DFT results

[OFR2] TiCu2 (space group Cmcm): density of states within about 0.2 eV of the Fermi level = 0.528 states/eV per atom
[rev-vdW-DF2] V3WZr2 (space group R-3m): density of states within about 0.2 eV of the Fermi level = 1.542 states/eV per atom
[SOGGA] Al3CuRu2 (space group Cmmm): density of states within about 0.2 eV of the Fermi level = 0.317 states/eV per atom
[HSE06] NbPt2Se4Te2 (space group C2/m): density of states within about 0.2 eV of the Fermi level = 0.697 states/eV per atom
[PBEsol] ScAlGa (space group Cmcm): density of states within about 0.2 eV of the Fermi level = 0.517 states/eV per atom, shear modulus (Hill average) = 55.45 GPa, Young's modulus (Hill average) = 137.8 GPa, Drude plasma energy (mean over directions) = 4.106 eV, resistivity times mean free path, ρλ (mean over directions) = 14.56 10⁻¹⁶ Ω m², Poisson's ratio (Hill average) = 0.242
[PBEsol] ZrSiC2 (space group Pmn21): density of states within about 0.2 eV of the Fermi level = 0.199 states/eV per atom, shear modulus (Hill average) = 136.6 GPa, Young's modulus (Hill average) = 336.5 GPa, Poisson's ratio (Hill average) = 0.232, longitudinal speed of sound in a polycrystal = 8.694 km/s, transverse speed of sound in a polycrystal = 5.137 km/s
[r2SCAN] barium disilicide (space group P6/mmm), uniaxially strained by +0.5% along [11-20]: density of states within about 0.2 eV of the Fermi level = 0.581 states/eV per atom, mean Fermi velocity = 5.875 10⁵ m/s, energy relative to the unstrained cell = 0.016 meV/atom, uniaxial stress, positive in tension = 0.045 GPa
[PBEsol] Hf3Ti2CN4 (space group P-6m2): density of states within about 0.2 eV of the Fermi level = 0.749 states/eV per atom, elastic constant C11 = 448.0 GPa, elastic constant C12 = 150.6 GPa, elastic constant C13 = 90.84 GPa, elastic constant C33 = 672.2 GPa, elastic constant C44 = -14.46 GPa
[SOGGA] SnAgMg (space group P63/mmc) (remark: doubtful): density of states within about 0.2 eV of the Fermi level = 0.426 states/eV per atom
[PBEsol+SOC] In2NAs (space group R3m): density of states within about 0.2 eV of the Fermi level = 0.170 states/eV per atom, mean Fermi velocity = 3.657 10⁵ m/s
[PBEsol] AlAg2Ti (space group Fm-3m): density of states within about 0.2 eV of the Fermi level = 0.561 states/eV per atom, mean Fermi velocity = 4.029 10⁵ m/s
[r2SCAN] IrLaBa (space group P3m1): density of states within about 0.2 eV of the Fermi level = 0.513 states/eV per atom, mean Fermi velocity = 3.951 10⁵ m/s, Drude plasma energy (mean over directions) = 2.657 eV, Drude plasma energy (in the basal plane) = 2.822 eV, Drude plasma energy (along c) = 2.291 eV, resistivity times mean free path, ρλ (mean over directions) = 33.44 10⁻¹⁶ Ω m²